Hf₀.₅Zr₀.₅O₂ (Pca2₁) doped with Ge at 6.25% of the cation sublattice, film orientation (111), biaxial strain 0%, alloy model: one Hf₁₅Zr₁₅Ge₂O₆₄ SQS, domain state: single, tensor axes: 1 = long axis, 3 = P direction from the fluorite reference by r2SCAN+rVV10 (remark: not checked against measurements) → clamped-film piezoelectric coefficient d33,f along the film normal -3.91 pm/V
interstitially incorporated Sc in amorphous Si₃N₄, charge state +1, averaged over cells by r2SCAN meta-GGA (remark: a learned potential made the glass) → Bader charge of Sc at the transition state of migration 1.84 e, total magnetic moment at the transition state of migration 0 μ_B, distance between Sc and the closest neighboring atom in the activated state of migration 1.97 Å, strain energy of the glass at the transition state of migration 7.35 eV
decomposition of adsorbed RuCl2(CO)2 to adsorbed RuCl2(CO) and adsorbed CO on the Ru(0001) surface by rev-vdW-DF2 (remark: this method missed its lab check) → reaction barrier measured from the adsorbed reactant 0.51 eV
perovskite (SrTiO₃)_4 containing 1 Sr-site Na and 1 O-site F, most stable configuration found, fully relaxed, monoclinic Cm, pseudocubic a ≤ b ≤ c by DFT-LDA (remark: not checked against measurements; omits the quantum motion that keeps real SrTiO3 non-polar; includes local shifts around the defects) → site-averaged Ti polar displacement δa 0.071 Å, mean polar off-centring of titanium along the b axis 0.000 Å, mean Ti polar displacement along the c axis 0.074 Å
layered hexagonal (held flat) ZnO with Sc on 4.17% of the cation sites and compensating vacancies on 2.08% of the cation sites, stress-free, one quasi-random Zn45Sc2O48 cell by HSE06 on r2SCAN+rVV10 geometries (remark: not checked against measurements) → valence band offset relative to the wurtzite phase (anion-aligned) -0.21 eV, E_CBM − E_CBM(wurtzite), aligned at the anions 0.05 eV
Rh2 on F-terminated α-Al₂O₃(0001) (bridging F density 15.3 nm⁻²), putative global minimum, unreacted with the surface by r2SCAN+rVV10 (remark: this method missed its lab check) → −E_form per atom of the adsorbed cluster, relative to isolated adatoms (positive = stable) 1.24 eV, E_(N−1) + E1 − EN (adsorbed clusters and isolated adatom) 2.49 eV, formation energy per atom with respect to bulk metal 4.35 eV, binding energy per atom relative to free atoms (positive = bound) 1.43 eV
cubic scandium oxide [Ia3̄, cubic], Mg atom occupying a Sc lattice site paired with a N atom occupying an O lattice site (Mg_Sc–N_O), charge state +2, C1 symmetry by PBEsol at r2SCAN's lattice → N–O bond length at the defect 1.268 Å, average distance between the defect Mg atom and 4 neighboring O atoms 2.020 Å
gaseous ZrFCl2⁺, singlet, cation of: dichlorofluorozirconium by ωB97X-D3(BJ) → Zr partial atomic charge (Hirshfeld) 1.20 e, F partial atomic charge (Hirshfeld) -0.17 e, net charge on each Cl atom from Hirshfeld population analysis -0.01 e